First-principles data

[r2SCAN+rVV10//rev-vdW-DF2] gaseous AgC17H34O2P in the saturated vapor over solid Ag2(thd)2(PEt3)2, molecular crystal, space group P-1, 2 formula units per primitive cell (remark: the same calculation in rev-vdW-DF2 missed its lab check on differences between like compounds; melting and decomposition are ignored; a very soft mode may overstate the entropy and pressure): gas-phase mole fraction at the 1 Torr saturation temperature = 1
[r2SCAN+rVV10//rev-vdW-DF2] gaseous Ag3(C5HF6N2)3 in the saturated vapor over solid Ag3(C5HF6N2)3 (C5HF6N2 has SMILES FC(F)(F)c1cc(C(F)(F)F)[n-]n1), ordered model of a disordered molecular solid, P-1 symmetry, primitive-cell Z = 2 (remark: the same calculation in rev-vdW-DF2 missed its lab check on differences between like compounds; melting and decomposition are ignored; a very soft mode may overstate the entropy and pressure): gas-phase mole fraction at the 1 Torr saturation temperature = 1
[rev-vdW-DF2] gaseous Er2(OtBu)2(C5H5)4 in the saturated vapor over solid Er2(OtBu)2(C5H5)4, crystal of discrete molecules packed in P21/c, 2 f.u. in the primitive cell (remark: this method missed its lab check on differences between like compounds; melting and decomposition are ignored; this method overstates metal-organics' vapor pressures, on average over tenfold; a very soft mode may overstate the entropy and pressure; this functional's sublimation energies depend on the pseudopotentials): gas-phase mole fraction at the 1 Torr saturation temperature = 0.023
[rev-vdW-DF2] gaseous Zn2(C9H18NO)2(Et)2 in the saturated vapor over solid Zn2(C9H18NO)2(Et)2 (C9H18NO has SMILES CC1(C)CCCC(C)(C)N1[O-]), molecular crystal, space group P-1, Z = 1 per primitive cell, ordered model of a disordered crystal (remark: this method missed its lab check on differences between like compounds; melting and decomposition are ignored; this method overstates metal-organics' vapor pressures, on average over tenfold; this functional's sublimation energies depend on the pseudopotentials): gas-phase mole fraction at the 1 Torr saturation temperature = 0.38
[PBE0-D4//rev-vdW-DF2] gaseous AlC3Cl2H9OSi in the saturated vapor over solid Al2(OSiMe3)2Cl4, crystal of discrete molecules packed in P21/c, 2 f.u. in the primitive cell (remark: the same calculation in rev-vdW-DF2 missed its lab check on differences between like compounds; melting and decomposition are ignored; this method overstates metal-organics' vapor pressures, on average over tenfold): gas-phase mole fraction at the 1 Torr saturation temperature = 9.8e-15
[PBE0-D4//rev-vdW-DF2] gaseous ZnC10H15 in the saturated vapor over solid Zn2(C5Me5)2, crystal of discrete molecules packed in P-1, 2 f.u. in the primitive cell (remark: the same calculation in rev-vdW-DF2 missed its lab check on differences between like compounds; melting and decomposition are ignored; this method overstates metal-organics' vapor pressures, on average over tenfold; a very soft mode may overstate the entropy and pressure): gas-phase mole fraction at the 1 Torr saturation temperature = 7.6e-15
[r2SCAN+rVV10//rev-vdW-DF2] gaseous Cu4(C3H9O3P)4(O2CCF3)4 in the saturated vapor over solid Cu4(C3H9O3P)4(O2CCF3)4 (C3H9O3P has SMILES COP(OC)OC), ordered model of a disordered molecular solid, P-1 symmetry, primitive-cell Z = 2 (remark: the same calculation in rev-vdW-DF2 missed its lab check on differences between like compounds; melting and decomposition are ignored): gas-phase mole fraction at the 1 Torr saturation temperature = 0.0027
[rev-vdW-DF2] gaseous GaC12H33OSi3 in the saturated vapor over solid Ga2(C4H11OSi)2(CH2SiMe3)4 (C4H11OSi has SMILES C[Si](C)(C)C[O-], CH2SiMe3 has SMILES C[Si](C)(C)[CH2-]), crystal of discrete molecules packed in P-1, 2 f.u. in the primitive cell (remark: this method missed its lab check on differences between like compounds; melting and decomposition are ignored; this method overstates metal-organics' vapor pressures, on average over tenfold; this functional's sublimation energies depend on the pseudopotentials): gas-phase mole fraction at the 1 Torr saturation temperature = 0.038